First-principles data

We ran r²SCAN ΔSCF on an In atom (with a share of the trapped electrons; neighbours O at 2.14, 2.23, 2.23 and 2.54 Å; nearest metal Ga at 2.80 Å; 1.75 Å from the defect) at an O vacancy holding one H (charge -1; as H on metal; the missing O was bonded to 2 In and 1 Ga; nearest metals Ga at 1.5 Å, In at 1.7 Å, In at 2.3 Å, Ga at 3.8 Å and In at 3.9 Å) in amorphous InGaZnO_x (In/Ga/Zn molar ratio 2/1/1) (remark: not checked against measurements; a learned potential made the glass; metals trap two of the electrons, and in HSE06 such forms are almost never as stable as charge +1; without the cell's charged background, about 0.2 eV higher per unit of positive charge) and found that its core-level In 3d binding-energy shift (relative to its element's mean in the defect-free film) is -0.19 eV.